Calculated properties

- Rh2CoAl (Fm-3m, #225), (110) face, 8.3 Å film: rMS-RPBEl (remark: doubtful) spin polarization near the Fermi level -32.90 %
- ordered In0.5Al0.5As0.25Sb0.75 (P1, #1), (010) face, 8.8 Å film: HSE06 mean nearest-neighbour (NN) spacing 2.604 Å, slab thickness between the outermost nuclei 7.511 Å, minimum atomic pair distance r_min 2.446 Å
- SrNiAl2 (R3m, #160), (11-20) face, 10.5 Å film: vdW-DF-cx (remark: doubtful: it includes the strain energy of another functional's geometry) specific surface energy 1.16 J/m2
- Ti4Co7Ge3Si3 (R3m), Au substituting for Co (12-fold site), 1 in 14: r2SCAN substitutional energy 1.78 eV
- Mo2AsS2 (P-1, #2), neutral S-on-As antisite defect, 30-atom cell, from the pure elements: LDA (remark: doubtful: it includes the strain energy of another functional's geometry) formation enthalpy -0.91 eV
- CoNi3 (P4/mmm), (110) surface, 5.2 Å film: vdW-DF2 magnetic moment per atom 0.94 μB per atom
- Sc5ZrP6 (C2/m, #12): optB86b-vdW (remark: doubtful) DOS within ~0.4 eV of EF 0.220 states/eV per atom
- Cr8Ru5 (R-3m, #166), (10-11) face, 11.8 Å film: r2SCAN mean nearest-neighbour (NN) spacing 2.353 Å, slab thickness between the outermost nuclei 11.01 Å, minimum atomic pair distance r_min 2.178 Å
- Cs2TcF6 (P-3m1, #164), (11-20) face, 9.3 Å film: r2SCAN work function 4.23 eV
- Sr2AuZn3 (Imm2, #44): r2SCAN computed E_gap 0.00 eV
- Ba5Ge2Bi (I4/mcm, #140): r2SCAN DOS within ~0.4 eV of EF 0.430 states/eV per atom
- Sc6RhAs2 (P-62m, #189): PBEsol lowest Γ-point phonon frequency excluding acoustic modes (imaginary reported as negative) 62.00 cm⁻¹
- Ge3Sb2SeTe5 (Cm, #8): r²SCAN+rVV10 (remark: doubtful) DOS within ~0.4 eV of EF 0.233 states/eV per atom
- Y8Al (I4/mmm, #139), (110) face, 7.4 Å film: rMS-RPBEl DOS within ~0.2 eV of EF 1.731 states/eV per atom
- Li2CdSiO4 (Pmn21, #31), Sb dopant on a Si site, 1 in 4: r2SCAN (remark: doubtful: two programs disagree under PBEsol) substitutional energy 6.74 eV
- NiSi (nickel monosilicide) (Pmmn, #59), Au dopant on a Si site, 1 in 16: LDA (remark: doubtful: it includes the strain energy of another functional's geometry) substitutional energy 1.46 eV